Simulation summary

Q: What does r2SCAN give for Ca3ReO6 (P21/c)?
A: The bulk modulus is 129 GPa.

Q: What does r2SCAN give for La11Y12SbO24(O2)12 (#8)?
A: The bulk modulus is 137 GPa.

Q: What does r2SCAN give for Ta6CN2 (P-31m)?
A: The bulk modulus is 296 GPa.

Task: estimate the r2SCAN result for ScZr2Sb (Cmcm).
Answer: bulk modulus 86 GPa

Q: What does r2SCAN give for UGe2 (Cmmm)?
A: The bulk modulus is 81 GPa.

Task: estimate the r2SCAN result for Sr9Ca17CdO27 (R3m).
Answer: bulk modulus 108 GPa

Q: What does r2SCAN give for Hf4Sn2CN (#164)?
A: The bulk modulus is 155 GPa.

Task: estimate the r2SCAN result for Cs10Mo6N15 (#167).
Answer: bulk modulus 45 GPa